First-principles data

crystal & symmetry & functional & result \\
\hline
Hf2Cu2Al & P4/mbm & DFT-r2SCAN & average partial charge on hafnium by Bader partitioning 1.49 e; average partial charge on copper by Bader partitioning -1.68 e; average partial charge on aluminum by Bader partitioning 0.38 e \\
KNb2Cl11 & P-1 & r2SCAN+rVV10 & K/μ 2.50; P-wave velocity V$_P$ 2.70 km/s; shear sound velocity 1.38 km/s; Debye-averaged speed of sound 1.55 km/s; θ$_{Debye}$ 155 K; lower limit of lattice thermal conductivity 0.34 W/(m K) \\
Sr$_5$Sb$_3$F & #140 & DFT-HSE06 & theoretical minimum direct band gap 1.25 eV; theoretical fundamental gap including spin–orbit effects 0.99 eV; theoretical direct gap E$_g$,dir with spin-orbit coupling included 1.06 eV \\
Cu$_4$Mo$_5$O$_{17}$ & #2 & DFT-HSE06 & theoretical band gap 1.67 eV \\
PbZrO3 & P4mm & DFT-HSE06 & theoretical minimum direct band gap 3.73 eV; theoretical fundamental gap including spin–orbit effects 2.91 eV; theoretical direct gap E$_g$,dir with spin-orbit coupling included 3.45 eV \\
MoBr3 & P63/mcm & r2SCAN+U+rVV10 & net magnetic moment μ 0.00 μB per atom \\
SrLa$_2$BeO$_5$ & #33 & DFT-r2SCAN & volume per atom 13.3 Å³/atom \\
Y$_3$ZrO & #221 & DFT-r2SCAN & logarithmic volume derivative of the magnetic moment 1.37; hydrostatic bulk modulus 70.6 GPa \\
K$_2$VS$_3$ & #2 & r2SCAN+rVV10 & shortest V–S distance 2.14 angstrom; shortest K–S distance 3.18 angstrom \\
V$_3$SBr$_6$Cl & #8 & r2SCAN+U+rVV10 & vanadium 3d occupation number per atom 3.5; centroid of the occupied V 3d PDOS (E$_{VBM}$ = 0) -1.89 eV; sulfur 3p occupation number per atom 4.6; centroid of the occupied S 3p PDOS (E$_{VBM}$ = 0) -2.26 eV; bromine 4p occupation number per atom 5.4; centroid of the occupied Br 4p PDOS (E$_{VBM}$ = 0) -2.48 eV \\
α-Ce$_2$S$_3$ & - & DFT-r2SCAN & saturation magnetization 0.19 T; degree of spin polarisation at the Fermi energy 89 % \\
Li5Hg3 & Cmmm & DFT-r2SCAN & formation energy -0.34 eV/atom \\